Simulation summary

According to LC-ωPBE-D3(BJ)/SMD//B3LYP-D4, the aqueous cleavage of the Si-Si bond of SiH(OH)-Si on an edge of a ten-atom silicon cage capped with H, as on a (100) face (a cluster model of silicon), by F⁻ with NH4⁺ (3 further explicit waters, etchant at 1 mol/L, its parts already together, associative path) (remark: this method missed its lab check; B3LYP-D4 and ωB97M-V disagree, so the saddle may be misplaced) has a Gibbs energy barrier at 25 °C (largest rise from the reactants or any minimum reached first) of 68.0 kJ/mol and a log10 of the Eyring rate per bond in s⁻¹ (25 °C, 1 mol/L of preassociated etchant) of 0.9.

According to ωB97M-V/C-PCM//B3LYP-D4, the aqueous-phase hydrolysis of the Hf-O linkage by H3O⁺ in the Hf(OH)F2-OHf(OH)3 cluster representing HfO2 (3 further explicit waters, etchant at 1 mol/L, hydrolysis) (remark: this method missed its lab check; the metal has fewer neighbors than in many solids, so may react far more easily than its film; the metal may hold too few waters; ωB97M-V's barriers on metals are below measured ones; forms with a further bridge, which can be much lower, were left out) has a Gibbs energy barrier at 25 °C (largest rise from the reactants or any minimum reached first) of 73.7 kJ/mol and a log10 of the Eyring rate per bond in s⁻¹ (25 °C, 1 mol/L of etchant) of -0.1.

According to ωB97M-V/SMD//B3LYP-D4, the aqueous cleavage of the Ge-O bond of Ge(OH)3-OSiH3 (a cluster model of SiGe's oxide) by HF2⁻ (1 further explicit water, etchant at 1 mol/L, associative path) (remark: this method missed its lab check; with so few waters the barrier may be far off) has a Gibbs energy barrier at 25 °C (largest rise from the reactants or any minimum reached first) of 21.2 kJ/mol, a log10 of the Eyring rate per bond in s⁻¹ (25 °C, 1 mol/L of etchant) of 9.1 and a log10 of the second-order Eyring rate constant per bond in L mol⁻¹ s⁻¹ (25 °C, dilute limit) of 9.1.

According to ωB97M-V/C-PCM//B3LYP-D4, aqueous Si-N scission of Si(NHSiH3)F2-NHSiH3 (SiN cluster model) by 2 HF (3 further explicit waters, etchant at 1 mol/L, its parts already together, an alternative to the lowest path found, associative path) (remark: this method missed its lab check; rough, as a constrained structure stands in for a saddle; ωB97M-V's Si-N barriers are far below those from measured etch rates) has a Gibbs energy barrier at 25 °C (largest rise from the reactants or any minimum reached first) of 57.4 kJ/mol.

At the r2SCAN-D4/SMD//B3LYP-D4 level, the aqueous cleavage of the Sn-O bond of SnF3-OSi(OH)3 (a cluster model of a silicate of Sn) by water (3 further explicit waters, in pure water, hydrolysis) (remark: this method missed its lab check; the metal has fewer neighbors than in many solids, so may react far more easily than its film; the metal may hold too few waters; ωB97M-V's barriers on metals are below measured ones; forms with a further bridge, which can be much lower, were left out) shows a Gibbs energy barrier at 25 °C (largest rise from the reactants or any minimum reached first) of 62.9 kJ/mol and a log10 of the Eyring rate per bond in s⁻¹ (25 °C, in pure water) of 1.8.

According to ωB97M-V/C-PCM//B3LYP-D4, the aqueous oxidation of the Si-Si bond of Si(OH)3-Si(OH)3 (a cluster model of silicon) by peracetic acid (3 further explicit waters, etchant at 1 mol/L, multistep oxidation) (remark: this method missed its lab check) has a Gibbs energy barrier at 25 °C (largest rise from the reactants or any minimum reached first) of 90.1 kJ/mol and a log10 of the Eyring rate per bond in s⁻¹ (25 °C, 1 mol/L of etchant) of -3.0.

According to r2SCAN-D4/SMD//B3LYP-D4, the aqueous-phase hydrolysis of the Ge-O linkage by H3O⁺ in the Ge(OH)3-OGe(OH)3 cluster representing GeO2 (4 further explicit waters, etchant at 1 mol/L, associative path) (remark: this method missed its lab check; probably too high, as the hydronium must stay beside the bond) has a Gibbs energy barrier at 25 °C (largest rise from the reactants or any minimum reached first) of 37.8 kJ/mol and a log10 of the Eyring rate per bond in s⁻¹ (25 °C, 1 mol/L of etchant) of 6.2.

According to r2SCAN-D4/SMD//B3LYP-D4, HF-induced splitting of Si(OH)2F-OSi(OH)3 (SiO2 model cluster) at its Si–O bond under aqueous conditions (no further explicit waters, etchant at 1 mol/L, an alternative to the lowest path found, associative path) (remark: this method missed its lab check) has a Gibbs energy barrier at 25 °C (largest rise from the reactants or any minimum reached first) of 96.8 kJ/mol.